DFT results

## AgCd2AlTe4(001) slab [I-42m]
DFT-r2SCAN results
surface energy: 0.3 J/m2

## Bi3CoNb12O36(001) slab [P1]
DFT-r2SCAN results
surface energy: 0.8 J/m2

## RbO3(101) slab [P21]
DFT-r2SCAN results
surface energy: 0.2 J/m2

## Ba3FeN3(0001) slab [P63/m]
DFT-r2SCAN results
surface energy: 0.6 J/m2

## Ti2CuGa [P4/mmm], (211) surface
DFT-PBEsol results
surface energy: 2.1 J/m2

## wurtzite-stannite Ag2ZnGeS4(230) slab
r²SCAN+rVV10 results
surface energy: 0.5 J/m2

## AgScSe2(10-11) slab [R3m]
DFT-r2SCAN results
surface energy: 0.5 J/m2

## BeAlB [F-43m], (111) surface
DFT-r2SCAN results
surface energy: 1.6 J/m2

## Y2C(10-17) slab [R-3m]
DFT (LDA) results
surface energy: 1.1 J/m2

## Sr2La2O5(110) slab [Cmce], differently terminated
DFT-r2SCAN results
remark: may be polar
surface energy: 1.2 J/m2

## CoAu2O5(010) slab [P-1]
DFT-r2SCAN results
remark: perhaps lowered by a distortion
surface energy: 0.6 J/m2

## Sr24Hf5TiO36(01-11) slab [P-3]
DFT-r2SCAN results
surface energy: 1.0 J/m2

## TeSe(100) slab [P1]
r²SCAN+rVV10 results
surface energy: 0.2 J/m2

## Ba2YInSe5 [Cmc21], (113) surface
r²SCAN+rVV10 results
remark: may be polar
surface energy: 0.7 J/m2

## Ba3Cr2S6(12-32) slab [R-3c]
DFT-r2SCAN results
surface energy: 0.6 J/m2

## Ti6PtBi(210) slab [Pm-3]
DFT-r2SCAN results
surface energy: 1.8 J/m2

## YFe3Al2(201) slab [Cmmm]
DFT-r2SCAN results
surface energy: 1.7 J/m2

## La2NbO5(102) slab [Pnma]
DFT-r2SCAN results
remark: perhaps lowered by a distortion
surface energy: 0.7 J/m2

## TaGe(112) slab [Cmcm]
DFT-r2SCAN results
surface energy: 0.8 J/m2

## Gd2Pd2In(221) slab [P4/mbm]
DFT-r2SCAN results
surface energy: 1.2 J/m2

## Ca7SnTa12O38(10-10) slab [R3]
DFT-r2SCAN results
surface energy: 1.0 J/m2

## Ti12SnSb3 [Pmmm], (110) surface
DFT-r2SCAN results
surface energy: 1.7 J/m2

## MgIn2Te4(110) slab [I-4]
DFT-r2SCAN results
remark: may be polar
surface energy: 0.4 J/m2

## CsBi5S8(40-1) slab [C2/m]
DFT-r2SCAN results
surface energy: 0.2 J/m2